Computed values

| crystal | symmetry | case | theory | result |
|---|---|---|---|---|
| tetragonal CdHg4Se2Te3 (100) | I-4m2 | 4.5-Å-thick slab | DFT-r2SCAN | mean NN distance 2.673 Å; film thickness (nucleus to nucleus) 3.148 Å; minimum interatomic distance 2.589 Å |
| RhCo2 | P4/nmm | (100) surface, 6.5 Å film | AM05 | workfunction 4.20 eV |
| tetragonal barium selenide (Ba2Se3) | I41md | (110) surface, 6.4-Å-thick slab | PET-MAD-S 1.6+D3(BJ) (machine-learned potential) | surface formation energy 0.61 J/m² |
| monoclinic Mo3S2SeTe3 | Cm | In_Mo (next to 1 S, 2 Se and 3 Te), 1 out of 15 | AK13 | net spin magnetization integrated over the cell 2.998 μ_B; maximum site-projected spin moment 0.612 μ_B |